Calculated properties

Compound	Space group	Functional	Remark	Energy of formation [eV/atom]	expt.
FePdNi$_6$	P4/mmm	DFT (r2SCAN)	-	-0.04	-
B31 NiSi	-	DFT-LDA	doubtful: it includes the strain energy of another functional's geometry	-0.59	formation enthalpy -86.1 kJ/mol (298 K)
hexagonal Ni$_2$In	-	SCAN	doubtful: it includes the strain energy of another functional's geometry	0.01	-
GaAlSb2	Cm	DFT (PBEsol)	-	-0.10	-
Ta6AuAg	Pm-3	SevenNet-l3i5 (machine-learned potential)	-	0.12	-
Ni$_3$Fe	I4/mmm	SevenNet-l3i5 (machine-learned potential)	-	-0.08	-
ordered CdS$_{0.25}$Se$_{0.375}$Te$_{0.375}$	Pmm2	DFT (PBE)	-	-0.38	-
PbGe$_{11}$	P3m1	PET-OMAD-S (machine-learned potential)	-	0.08	-